Simulation summary

Within hybrid DFT (HSE06), PdNiFrF5 (space group Imma) is found to have a computed band gap of 3.14 eV. Within hybrid DFT (HSE06), Tl5Te3 (space group I4/mcm) is found to have a computed band gap of 0.00 eV. Experimentally, Tl5Te3 (I4/mcm) has a band gap of 0 eV (body-centered tetragonal, a metal, no gap). Within r2SCAN+rVV10, CdKSeF (space group P63mc) is found to have a computed band gap of 2.02 eV. AuAgSr (space group P-6m2) was studied in DFT (r2SCAN), where its computed band gap equals 0.00 eV. Ge-fresnoite (TiBa2Ge2O8) (space group P4bm) was studied in GW (G₀W₀@r2SCAN), where its computed band gap equals 6.29 eV. Pd15Cu4Au (space group P4/mmm) was studied in DFT (r2SCAN), where its computed band gap equals 0.00 eV. NpZn2KCl8 (space group R-3) was studied in r2SCAN+U, where its computed band gap equals 2.88 eV. Sn2Pt4Ca (space group P42/mnm) was studied in DFT (r2SCAN), where its computed band gap equals 0.00 eV. Within hybrid DFT (HSE06), CaCs2GeBr6 (space group Fm-3m) is found to have a computed band gap of 4.05 eV. Within DFT (r2SCAN), Ru5TaSc4 (space group P4/mmm) is found to have a computed band gap of 0.00 eV. Within r2SCAN+rVV10, CsAcTe4 (space group P4/nbm) is found to have a computed band gap of 0.80 eV. Within DFT (r2SCAN), La2NiIr3Sb4 (space group P-4m2) is found to have a computed band gap of 0.00 eV. Within hybrid DFT (HSE06), Hf2Te (space group C2/m) is found to have a computed band gap of 0.00 eV. Within hybrid DFT (HSE06), HfTl2Si2O7 (space group P21/m) is found to have a computed band gap of 5.00 eV. Within hybrid DFT (HSE06), BaSc4S6 (space group Cmcm) is found to have a computed band gap of 0.00 eV. Within hybrid DFT (HSE06), InY2Cl7 (space group Pnma) is found to have a computed band gap of 4.70 eV. IrCsHBr6 (space group P1) was studied in hybrid DFT (HSE06), where its computed band gap equals 0.98 eV. alpha-B2O3 (space group P3121) was studied in hybrid DFT (HSE06), where its computed band gap equals 8.46 eV. Experiment gives B2O3 (P3121) a band gap of 9.0 eV (α, hexagonal). Within hybrid DFT (HSE06), IrTi6N4 (space group Cmcm) is found to have a computed band gap of 0.00 eV. AuBa2Sb (space group P4/mmm) was studied in r2SCAN+rVV10, where its computed band gap equals 0.00 eV. NbAu3Te2Se2 (space group Cmm2) was studied in hybrid DFT (HSE06), where its computed band gap equals 1.53 eV. AgAs (space group P212121) was studied in hybrid DFT (HSE06), where its computed band gap equals 0.00 eV. Within hybrid DFT (HSE06), Rh3Cu3S8 (space group R-3m) is found to have a computed band gap of 0.00 eV. Within hybrid DFT (HSE06), HoDyNa2Te4 (space group P2/m) (remark: 4f levels left out) is found to have a computed band gap of 1.78 eV.